Formula; Space group; Method; Calculated smallest direct gap [eV]
Cs2TeBr4I2; I4/mmm, no. 139; DD-r2SCANH; 3.454
AlSr2O3H; I4mm, no. 107; HSE; 5.945